Simulation summary

compound	symmetry	case	theory	remark	result	lab value
zinc-blende BeS	F-43m, No. 216	(110)-oriented surface, 20.7 Å film	DFT-r2SCAN	-	theoretical lowest direct bandgap 3.758 eV	-
MgAgAs-type ScAuSn	-	Bi_Sn defect, 1 in 8	DFT-PBEsol	-	substitution energy 0.91 eV	-
Ni2MnAl	P4/mmm	-	DFT-r2SCAN	doubtful: it includes the strain energy of another functional's geometry	excess enthalpy over a mechanical mixture of Pm-3m NiAl and Pm-3m NiMn 10.36 meV/atom	-
NiIn2	I4/mcm	(101) surface, 6.3 Å film	DFT-PBEsol	doubtful	density of electronic states g(E) within roughly 0.2 eV on either side of the Fermi level 0.641 states/eV per atom	-
Co3Cu	Pm-3m, No. 221	-	PW91	-	magnetic moment per atom 1.29 μB/atom	-
AcN	P6_3mc, No. 186	-	DFT-PBEsol	-	average volume per atom 24.2 Å³/atom	-
HfSnSe2Te2	Pm, No. 6	-	DFT (LDA)	-	density of electronic states g(E) within roughly 0.2 eV on either side of the Fermi level 0.288 states/eV per atom	-
PdNiSi2	Pmn2_1, No. 31	(100)-oriented surface, 6.8 Å film	DFT-PBEsol	doubtful	density of electronic states g(E) within roughly 0.2 eV on either side of the Fermi level 0.437 states/eV per atom	-
Al2PAs	R3m, No. 160	-	HSE03	-	theoretical E_gap 1.89 eV	-
HfSe2	P-3m1	under -1.5% of biaxial strain in the (0001) plane	PBE+D3(BJ)	-	lattice constant a 3.660 Å; lattice parameter c 6.114 Å	unstrained HfSe2 (CdI2 type, P-3m1): a = 3.741 Å
In2AlP2As	P3m1, No. 156	(11-20)-oriented surface, 8.3 Å film	r2SCAN+D3(BJ)	-	electron affinity (EA) 3.87 eV	-
AgCoO2	R-3m, No. 166	(11-20)-oriented surface, 7.1 Å film	DFT-r2SCAN	-	theoretical E_gap 0.15 eV	-
Ga2SeS	R3m, No. 160	2D form, 4 layers	PBE+rVV10L	doubtful	electron affinity (EA) 4.72 eV	-
SnSi5	P3m1, No. 156	(11-20)-oriented surface, 7.9 Å film, hydrogen-capped	DFT (LDA)	-	ionization potential (IP) 4.80 eV	-
ilmenite-type MnSnO3	R-3, No. 148	O_i^0 defect, 40-atom cell	DFT-PBE	doubtful: the k-mesh, or the interpolation on it, may be too coarse	net spin magnetic moment per cell 0.074 μ_B	-
Li2TeO3	C2/c, No. 15	2D form, 1 layer	MACE-MPA-0+D3(BJ) (machine-learned potential)	-	cleaving energy 0.38 J m-2	-